{"formula": "As at the coincidence-site interface joining Mo(001) to TiN(001)", "case": "area per solute 0.79 nm², supercell with 8:9 surface cells, rotation angle 45°, in-plane strains in TiN of -0.7% and -0.7%", "xc": "DFT (r2SCAN)", "remark": "not checked against measurements; an idealized interface, with no sites tried inside the TiN", "free-surface segregation energy of a solute from a substitutional site in bulk Mo to the TiN fracture surface (negative if bound) [eV]": -0.42}
{"formula": "Fe at the coincidence interface of Mo(110) with bcc Ta(110)", "case": "one solute atom per 0.63 nm², matched at 9:8 surface cells, rotated by 19.5°, Ta strained by 1.1% and 1.1%", "xc": "DFT (r2SCAN)", "remark": "not checked against measurements; an idealized interface, with no sites tried inside the Ta; an atom of the conductor has entered the other material", "solute segregation energy to the free Mo fracture surface relative to a substitutional site in bulk Mo (negative if bound) [eV]": -0.98}